DFT results

Compound; Symmetry; System; Functional; Remark; Result
AlGa4Ir; I4/mcm, No. 140; -; r²SCAN; -; density of states within about 0.4 eV of the Fermi level 0.349 states/eV per atom
AlY; Pm-3m, No. 221; Y-site Sr (SrY), 1 in every 16 substituted; MS0; doubtful; density of states within about 0.4 eV of the Fermi level 0.343 states/eV per atom
uranium nitride chloride; P4/nmm, No. 129; -; GGA-PBEsol; doubtful; "density of states within about 0.4 eV of the Fermi level 1.630 states/eV per atom; spin polarisation near the Fermi level 94.29 %"
ZrNb4VIr2; P-4m2; -; MS1; -; density of states within about 0.4 eV of the Fermi level 0.715 states/eV per atom
AgCu3Pt; I4mm, No. 107; neutral vacant Pt site (VPt), simulation box of 45 atoms; r²SCAN; -; density of states within about 0.4 eV of the Fermi level 0.350 states/eV per atom
Al4Cu2IrNi; Cmm2, No. 35; neutral vacant Ir site (VIr), simulation box of 32 atoms; r²SCAN; -; density of states within about 0.4 eV of the Fermi level 0.292 states/eV per atom
Ag2Au10Ca; P-1, No. 2; -; HSE; doubtful; density of states within about 0.4 eV of the Fermi level 0.205 states/eV per atom
Ca2InZn2; P4/mbm, No. 127; In-site Mg (MgIn), 1 in every 6 substituted; r²SCAN; -; density of states within about 0.4 eV of the Fermi level 0.557 states/eV per atom
Mg4IrCu3; P4/mmm; neutral Cu vacancy (site 3 of 3), 32-atom cell; GGA-PBEsol; -; density of states within about 0.4 eV of the Fermi level 0.378 states/eV per atom
InPd2SiSr; P4/nmm, No. 129; neutral vacant Sr site (VSr), simulation box of 30 atoms; rev-vdW-DF2; -; density of states within about 0.4 eV of the Fermi level 0.514 states/eV per atom
Ga3La2Pd4Si; C222, No. 21; neutral vacant Ga site (VGa) (5-fold site), simulation box of 30 atoms; BEEF-vdW; -; density of states within about 0.4 eV of the Fermi level 0.574 states/eV per atom
Ge4La3Pt2; C2/m, No. 12; -; DFT-LDA; -; density of states within about 0.4 eV of the Fermi level 0.556 states/eV per atom
Co7Cu; R-3m, No. 166; -; r²SCAN; -; "density of states within about 0.4 eV of the Fermi level 0.727 states/eV per atom; spin polarisation near the Fermi level -64.54 %; largest spin moment on one atom 1.931 μB"
Mg2O8OsRu; P2, No. 3; -; GGA-PBEsol; -; "density of states within about 0.4 eV of the Fermi level 0.496 states/eV per atom; spin polarisation near the Fermi level -0.36 %; largest spin moment on one atom 0.777 μB; energy of mixing from MgRuO4 and MgOsO4 in the P2/c structure -19.06 meV/atom"
B11 TiAu; P4/nmm; Zn substituting for Au, 1 in 16; HSE; -; density of states within about 0.4 eV of the Fermi level 0.367 states/eV per atom
Rh3Ti5; Im-3m, No. 229; neutral Rh-on-Ti antisite (RhTi) (next to 8 Ti), simulation box of 32 atoms; HSEsol; -; density of states within about 0.4 eV of the Fermi level 0.705 states/eV per atom
C2N2TaTi3; R-3m, No. 166; Ta-site Nb (NbTa), 1 in every 4 substituted; BLYP; -; density of states within about 0.4 eV of the Fermi level 0.391 states/eV per atom
Mo2N4NbRu; P3m1, No. 156; neutral vacant Ru site (VRu), simulation box of 32 atoms; SG4; -; density of states within about 0.4 eV of the Fermi level 0.404 states/eV per atom
La2IrNi4Sb3; P-4m2; neutral Ni-on-Sb antisite (4-fold site), 30-atom cell; GGA-PBEsol; -; density of states within about 0.4 eV of the Fermi level 0.877 states/eV per atom
copper(II) aluminate spinel; -; Al-site Ir (IrAl), x_Ir = 25%; AM05; -; "density of states within about 0.4 eV of the Fermi level 0.556 states/eV per atom; spin polarisation near the Fermi level -34.98 %; net spin moment of the cell 1.797 μB; largest spin moment on one atom 0.490 μB"
Zr2TiGe2; P4/mbm; neutral Zr vacancy, 30-atom cell; WC; -; density of states within about 0.4 eV of the Fermi level 0.857 states/eV per atom
In6MnZr3; Pm, No. 6; -; HSE; -; "density of states within about 0.4 eV of the Fermi level 0.400 states/eV per atom; spin polarisation near the Fermi level -9.87 %; largest spin moment on one atom 4.438 μB; energy of mixing from Mn2In3 and Zr2In3 in the P4/m structure 5.797 meV/atom"
D03-ordered triiron aluminide; -; Al-site Ag (AgAl), x_Ag = 25%; HSE; -; "density of states within about 0.4 eV of the Fermi level 0.395 states/eV per atom; spin polarisation near the Fermi level -39.85 %; net spin moment of the cell 32.65 μB; largest spin moment on one atom 2.987 μB"
Cu2NiZn3; P-3m1, No. 164; Cu-site Pt (PtCu) (site 3 of 3), 1 in every 12 substituted; MS-B86bl; -; density of states within about 0.4 eV of the Fermi level 0.356 states/eV per atom